{"formula": "TlAgZn₂O₄", "sg": "No. 166", "xc": "r²SCAN", "first-stage gravimetric zinc release capacity [%]": 6.4}